Calculated properties

At the GGA-PBEsol level, Sc3In5BAl3N12 (space group P31m) shows a C<sub>33</sub> of 258.3 GPa, a C<sub>44</sub> of 49.20 GPa, a highest phonon frequency at q = 0 for the cell used in the calculation of 770.6 cm⁻¹, a Hill-averaged Poisson ratio of 0.328, a polycrystalline P-wave velocity of 6.832 km/s and a speed of sound (shear waves, polycrystal) of 3.457 km/s.